Simulation summary

We ran DFT (r2SCAN) on Y on Al's site next to interstitial H in wurtzite AlN (space group P63mc) (charge +1, Cs symmetry) and found that its bond length H-N (at the defect) is 1.022 Å, its distance H···N (to the nearest acceptor that the defect's H faces) is 2.108 Å and its net spin moment is 0 μB.